At the r2SCAN+rVV10 level, Al-doped rutile TiO2 with 4 Al replacing Ti and 2 O vacancies per 12 formula units (relaxed to zero stress, lowest-energy configuration sampled) (remark: not checked against measurements) shows an energy relative to 0.667 rutile TiO2 + 0.167 corundum Al2O3 of 280.4 meV per formula unit.